Simulation summary

crystal	space group	case	functional	remark	result
C	Fd-3m	Ru on C's site, charge -1, spin 1/2, about C3v symmetry, nucleus: C with 3 C at 1.49 to 1.50 Å and 1 Ru at 1.81 Å, 1.81 Å from the atom with the most spin	PBEsol on HSE06 geometries	-	A_iso(¹³C) 63.2 MHz; ¹³C anisotropic hyperfine parameter b (A∥ = a + 2b) 23.4 MHz; net spin within the atom's Voronoi cell 0.194 electrons
4H-SiC	P63mc	Re replacing Si (ReSi), 4H polytype, charge +1, spin 1, on the quasi-cubic site of Si, about C3v symmetry, nucleus: C with 4 Si at 1.88 Å, 4.82 Å from the atom with the most spin, mean of 3 alike	r2SCAN on HSE06 geometries	in a test radical the isotropic part was over 25% off the all-electron value	A_iso(¹³C) 1.83 MHz; ¹³C anisotropic hyperfine parameter b (A∥ = a + 2b) 0.45 MHz